Calculated properties

Formula  Symmetry  Method  Remark  Formation enthalpy [eV atom⁻¹]
KLi2As (potassium lithium arsenide)  R-3m  PBEsol  -  -0.58
LaHCl2  R3m  PET-OMAD-S+D3(BJ) (machine-learned potential)  -  -1.76
SrMgAu2Ga2  P-3m1  LDA  doubtful: it includes the strain energy of another functional's geometry  -0.64
LaB8 (lanthanum boride)  P6/mmm  MS2  -  0.55
SbS2  C2/m  rVV10  -  -0.33
intermetallic Ti2Al  P63/mmc  r2SCAN  -  -0.35
intermetallic ZrCuSn  P-6m2  HSE06  doubtful: it includes the strain energy of another functional's geometry  -0.42
intermetallic HfNb2Ir9  P-3m1  AM05  -  -0.67